Simulation summary

| compound | space group | case | theory | remark | result |
|---|---|---|---|---|---|
| Zr₄ZnC₂Bi | P6̄m2 | (101̄0)-plane biaxial strain: +2%, cell clamped out of plane | r²SCAN | - | mean NN distance 2.519 Å; shortest center-to-vertex distance in the Bi coordination polyhedron 3.202 Å; first-shell Bi bond distance (max.) 3.461 Å |
| SrCaIrPtSn₄ | Amm2 | (001)-plane biaxial strain: +0.5% | BEEF-vdW | - | average DOS within approximately ±0.2 eV of the Fermi level 0.406 states/eV per atom |
| intermetallic MnFePtNi₅ | Amm2 | - | r²SCAN+rVV10 | - | formation energy -0.24 eV/atom |
| intermetallic NiPt₂Cu₃ | Pmmm | - | r²SCAN | - | net magnetization 0.23 μB/atom |
| Sr₂AlNbO₆ (strontium aluminum niobium oxide) | P4/mmm | uniaxial [001] strain of +2% | r²SCAN | - | average volume per atom 12.2 Å³ per atom |
| SiH₃Cl | Cmc2₁ | - | rev-vdW-DF2 | doubtful: it includes the strain energy of another functional's geometry | formation energy -0.36 eV/atom |
| tetrataenite (FeNi) | - | P = 8 GPa | SevenNet-0 (machine-learned potential) | - | lowest optical phonon frequency at Γ (imaginary shown as negative) 193.1 cm-1 |
| Cu₂SnTe₃ (copper tin telluride) | Cm | ordered variant in Cm | r²SCAN | - | average volume per atom 28.8 Å³ per atom |
| Ag6TaNbS8 | P-4m2 | - | HSE | - | calculated smallest direct gap 2.749 eV |
| CSe | Pnma | - | HSE06+BSE | - | EB of the lowest-lying direct exciton 2.611 eV; energy of the lowest optically active exciton 3.333 eV |
| PbSiP2 | I-42d | - | PET-MAD-S 1.6 (machine-learned potential) | without LO-TO splitting | highest Γ-point phonon frequency 490 cm-1 |
| Ca2Co3Ge2 | Pmma | - | GGA-PBE | - | net magnetization 0.46 μB/atom |